Calculated properties

LDA gives SnGeTe2 (R-3m) (+3.6% biaxial strain in the (0001) plane, other dimensions held) a lowest optical phonon at the zone centre (negative if imaginary) of -77.59 cm⁻¹. vdW-DF-C09 predicts that ordered PbZr₀.₅Hf₀.₅O₃ (P4mm) has a lowest optical phonon at the zone centre (negative if imaginary) of -104.7 cm⁻¹. MACE-MPA-0 (machine-learned potential) predicts that RuMoGe₂Si₂ (Amm2) has a lowest optical phonon at the zone centre (negative if imaginary) of 115.3 cm⁻¹. PBE gives Sc3SnN (Pm-3m) a lowest optical phonon at the zone centre (negative if imaginary) of 148.6 cm⁻¹. PBE+D3(BJ) gives ordered SnS₁.₅Se₀.₅ (Cm) (+1.5% biaxial strain parallel to (100), zero out-of-plane strain) a lowest optical phonon at the zone centre (negative if imaginary) of 65.51 cm⁻¹. PBEsol predicts that Ga₂AlAs₂Sb (P3m1) (+1.5% axial strain along [11-20] at fixed cross-section) has a lowest optical phonon at the zone centre (negative if imaginary) of 46.03 cm⁻¹. PET-OMat-S (machine-learned potential) gives ordered Al₀.₅In₀.₅ (P4/mmm) (uniaxially strained by +4.5% along [001]) (remark: doubtful: it relaxed to a cell whose proportions differ from the given one's by over 8%) a lowest optical phonon at the zone centre (negative if imaginary) of 67.89 cm⁻¹. PBEsol gives B₅AlP₄As₂ (Cm) a lowest optical phonon at the zone centre (negative if imaginary) of 145.9 cm⁻¹, a mean electronic relative permittivity of 10.23 and a long-wavelength refractive index (mean over directions) of 3.198. CHGNet 0.3.0+D3(BJ) (machine-learned potential) gives WSSe (P-3m1) (uniaxially strained by -0.75% along [11-20]) a lowest optical phonon at the zone centre (negative if imaginary) of 18.76 cm⁻¹. SevenNet-l3i5+D3(BJ) (machine-learned potential) gives Ag₂ZnSnS₄ (I-42m) a lowest optical phonon at the zone centre (negative if imaginary) of 45.02 cm⁻¹. SevenNet-0 (machine-learned potential) predicts that Ta₃Mo₃N₄ (P4mm) (uniaxially strained by +1% along [110]) has a lowest optical phonon at the zone centre (negative if imaginary) of 24.59 cm⁻¹. PBEsol gives ZrGeO₄ (Cmmm) (at 4.5 gigapascals) a lowest optical phonon at the zone centre (negative if imaginary) of 104.2 cm⁻¹ and a mean electronic relative permittivity of 4.880. PBEsol predicts that CsBr₂F (P4/mmm) has a lowest optical phonon at the zone centre (negative if imaginary) of -34.28 cm⁻¹. PET-OMat-S (machine-learned potential) predicts that Cd₅HgSe₅Te (P3m1) has a lowest optical phonon at the zone centre (negative if imaginary) of 18.48 cm⁻¹. PBE predicts that zinc-blende GaAs (F-43m) (-4.5% uniaxial strain along [111]) has a lowest optical phonon at the zone centre (negative if imaginary) of 254.9 cm⁻¹. PET-OMat-S (machine-learned potential) predicts that Ag3Cu3Al2 (Pmm2) has a lowest optical phonon at the zone centre (negative if imaginary) of 75.56 cm⁻¹.